DFT results

DFT (LDA) predicts that the (010) surface of Cu5Sb in C2/m (5.6 Å film) has a γ$_{surf}$ of 1.62 J/m2.
DFT-HSE06 gives a LaPdMnGe$_{2}$(100) slab in I$\bar{4}$m2 (6.4 Å thick layer) (remark: doubtful: it includes the strain energy of another functional's geometry) a γ$_{surf}$ of 1.51 J/m2.
HSE03 predicts that an Y$_{4}$Au$_{5}$In(110) slab in P4/mmm (7.5 Å thick layer) (remark: doubtful: it includes the strain energy of another functional's geometry) has a γ$_{surf}$ of 0.92 J/m2.
HISS predicts that a Fe$_{4}$ZnGa(100) slab in C2/m (14.0 Å thick layer) (remark: doubtful: it includes the strain energy of another functional's geometry) has a γ$_{surf}$ of 1.78 J/m2.